formula & case & theory & remark & result \\
\hline
Mn substituting for Al at the coincidence interface of Al-terminated θ-CuAl2(001) with two sheets of graphene & a single solute atom per 1.08 nm², 3:20 in-plane cell ratio, misoriented by 15°, graphene strained 3.5%/-0.4% & r2SCAN+rVV10 & not checked against measurements; an idealized interface, with no sites tried inside the graphene & solute binding energy at the most stable site relative to a substitutional site in bulk CuAl$_2$, negative if bound 0.04 eV \\
substitutional Co on the Cu sublattice at the Al-terminated θ-CuAl$_2$(001)/TiN(001) coincidence interface & solute coverage 1 atom per 0.72 nm², 1:4 coincidence cell, 0° rotation, TiN strained 0.3% and 0.3% & PBEsol & not checked against measurements; an idealized interface, with no sites tried inside the TiN & solute binding energy at the most stable site relative to a substitutional site in bulk CuAl$_2$, negative if bound -0.38 eV \\
theta-phase CuAl$_2$, (112)[1$\bar{1}$0] symmetric tilt GB, Ag on Cu site & one impurity atom per 0.83 nm² & PBEsol & not checked against measurements & solute binding energy at the most stable site relative to a substitutional site in bulk CuAl$_2$, negative if bound -0.38 eV \\
Si substituting for Cu at the metastable form of the coincidence interface of Al-terminated θ-CuAl2(001) with N-terminated WC-type TaN(0001) & substituting on the most open Cu site, one solute atom per 1.08 nm², matched at 3:15 surface cells, rotated by 15°, TaN strained by 0.1% and -3.7% & r2SCAN & not checked against measurements; an idealized interface, with no sites tried inside the TaN; the clean interface may be only metastable; a lower structure may exist & ΔE$_{seg}$ from a substitutional site in bulk CuAl$_2$ (negative = attractive) -0.36 eV \\